First-principles data

Formula; Space group; Case; Theory; Remark; Result
Hf2Zr2TaS10; P-3m1; neutral S vacancy (site 1 of 5), 45-atom cell; r²SCAN+D3(BJ); -; density of states within about 0.4 eV of the Fermi energy 0.324 states/eV per atom
tetragonal As2Fe4Y; P42/mnm, No. 136; As-site Ge, 1 in 8; DFT-PBEsol; doubtful; total magnetization of the cell 10.85 Bohr magnetons
trigonal Ag3Au3In2; P3m1, No. 156; (11-20) facet, 7.4 Å film; DFT-HSE06; -; workfunction 4.21 eV
NaCl-type PuSb; -; Pu-site W, 6.25% W; DFT-PBEsol; -; "density of states within about 0.4 eV of the Fermi energy 3.427 states/eV per atom; spin polarization around the Fermi energy 92.67 %; total magnetization of the cell 77.86 Bohr magnetons; max. atomic spin moment m_s 4.952 Bohr magnetons"